{"formula": "NiCuTe", "case": "film with its surfaces parallel to the (001) planes, ~12 Å thick, indexed on the ordered crystal's axes", "xc": "MS-PBEl", "density of states N(E) averaged over approximately EF ± 0.2 eV [states/eV per atom]": 0.577}
{"formula": "B2 CoGa", "sg": "Pm-3m, #221", "case": "substitutional lead impurity at the gallium site, on 1 of 16 sublattice sites", "xc": "r²SCAN", "density of states N(E) averaged over approximately EF ± 0.4 eV [states/eV per atom]": 0.480, "spin polarisation near the Fermi level [%]": 14.31, "net spin magnetization integrated over the cell [μB]": 7.707, "maximum spin magnetic moment on a single atom [μB]": 0.869}
{"formula": "TaNbCSe2", "sg": "P3m1, #156", "xc": "r2SCAN+D3(BJ)", "calculated band gap Eg [eV]": 0.0}
{"formula": "Pd5InGe", "sg": "P4/mmm, #123", "case": "neutral germanium vacancy, 28-atom supercell", "xc": "r2SCAN-L", "density of states N(E) averaged over approximately EF ± 0.4 eV [states/eV per atom]": 0.514}
{"formula": "Ba6NiCu", "sg": "P-31c, #163", "xc": "PBEsol", "K0 [GPa]": 13}
{"formula": "In6Ga2As5Sb3", "sg": "Cm", "case": "P substituting for Sb (site 2 of 3), 1 in 6", "xc": "MS0", "remark": "doubtful: it includes the strain energy of another functional's geometry", "substitutional energy [eV]": 0.0}
{"formula": "Mo2CoNiSi2", "sg": "R3m, #160", "xc": "HSE06", "calculated band gap Eg [eV]": 0.0}
{"formula": "La5GaSe4", "sg": "I4/m, #87", "xc": "MACE-MPA-0 (machine-learned potential)", "single-crystal elastic constant C44 [GPa]": 19.72, "Hill-averaged Poisson ratio": 0.282, "polycrystalline longitudinal elastic wave velocity vl [km s⁻¹]": 4.152, "S-wave velocity of the polycrystalline material [km s⁻¹]": 2.289, "Debye temperature from elastic constants [K]": 247.1}
{"formula": "D019 WIr3", "xc": "LDA", "density of states N(E) averaged over approximately EF ± 0.4 eV [states/eV per atom]": 0.566}
{"formula": "Sr3AlO", "sg": "Pm-3m, #221", "xc": "HSE06", "Hill-averaged Poisson ratio": 0.368, "polycrystalline longitudinal elastic wave velocity vl [km s⁻¹]": 3.991, "S-wave velocity of the polycrystalline material [km s⁻¹]": 1.822, "Debye temperature from elastic constants [K]": 202.2}
{"formula": "Cs2TcBr6", "sg": "Fm-3m, #225", "xc": "PBEsol", "average volume per atom [A^3/atom]": 32}
{"formula": "Mg2Cd5STe6", "sg": "Cm, #8", "case": "neutral tellurium vacancy (site 1 of 6), 28-atom supercell, elemental reference states", "xc": "SG4", "remark": "doubtful: it includes the strain energy of another functional's geometry", "formation enthalpy [eV]": 2.7}
{"formula": "RbAgO2", "sg": "C2/c, #15", "case": "substitutional nitrogen impurity at the oxygen site, on 1 of 16 sublattice sites", "xc": "PBEsol", "net spin magnetization integrated over the cell [μB]": 1, "maximum spin magnetic moment on a single atom [μB]": 0.677}
{"formula": "Cd2In2O5", "sg": "R3m, #160", "case": "neutral indium vacancy (5-fold site), 36-atom supercell, elemental reference states", "xc": "r²SCAN", "formation enthalpy [eV]": 8.6}
{"formula": "pyrite-type GeN2", "sg": "Pa-3, #205", "case": "substitutional lithium impurity at the germanium site, on 1 of 8 sublattice sites", "xc": "r²SCAN", "unit-cell parameter a [Å]": 4.707, "mean dopant–neighbour distance over the 6 closest atoms [Å]": 2.106, "volume change per atom [%]": 1.542}
{"formula": "AlB2-type scandium diboride", "sg": "P6/mmm, #191", "case": "substitutional zinc impurity at the scandium site, on 1 of 8 sublattice sites", "xc": "LDA", "density of states N(E) averaged over approximately EF ± 0.4 eV [states/eV per atom]": 0.273}